DFT results

We ran r2SCAN meta-GGA on an O atom (bonded to 1 Ga and 3 Zn; 3.89 Å from the defect) at interstitial H (charge -1; as H on metal; nearest metals Zn at 1.7 Å, In at 1.9 Å, Zn at 2.3 Å, Zn at 2.9 Å and Ga at 3.1 Å) in amorphous In-Ga-Zn oxide (In:Ga:Zn = 1:1:2) (remark: not checked against measurements; a learned potential made the glass; usually not the lowest form at this charge; includes a lasting rearrangement of the glass; without the cell's charged background, about 0.2 eV higher per unit of positive charge; with the core hole its sign may differ) and found that its O 1s binding energy shift in the initial-state approximation, relative to the O mean in the pristine film is -0.21 eV and its O 1s binding energy shift without final-state effects, relative to the same atom in the absence of the defect is -0.12 eV.